We ran HSE12 on a neutral H interstitial in Rh3Bi2S2 (space group I213) (28-atom cell) (remark: doubtful: the cells may differ in a second way, such as a distortion that only some of them made, so their differences needn't come from the stated change) and found that its electronic DOS in a window of about ±0.4 eV centered on the Fermi energy is 0.266 states/eV per atom.